## bare Si(001)-(2×1) surface, biaxial strain +3.0%, reaction In (adatom) + Si (top layer) → In (top layer) + Si (adatom) (incorporation of an adatom), in-plane supercell area 2.51 nm²
rev-vdW-DF2//r2SCAN+rVV10 results
remark: not checked against measurements; a bare dimer is flat rather than buckled in some state; its electronic state is in doubt; on this stretched face a flat dimer may be lower
incorporation energy, with negative values meaning that incorporation is favored: 0.63 eV

## clean Ge(001) 2×1, reaction As (adatom) + Ge (top layer) → As (top layer) + Ge (adatom) (incorporation of an adatom), in-plane supercell area 2.56 nm²
r2SCAN+rVV10 results
remark: not checked against measurements
incorporation energy, with negative values meaning that incorporation is favored: -0.28 eV

## clean Si(001) 2×1, reaction Sb (adatom) + Si (top layer) → Sb (top layer) + Si (adatom) (incorporation of an adatom), in-plane supercell area 2.36 nm²
RPBE//r2SCAN+rVV10 results
remark: not checked against measurements
incorporation energy, with negative values meaning that incorporation is favored: -0.10 eV

## InN(11-20) clean surface, reaction Si (adatom) + In (top layer) → Si (top layer) + In (adatom) (incorporation of an adatom), in-plane supercell area 1.40 nm²
HSE06-D3(BJ)//r2SCAN+rVV10 results
remark: not checked against measurements; includes a rearrangement of the surface
incorporation energy, with negative values meaning that incorporation is favored: -3.27 eV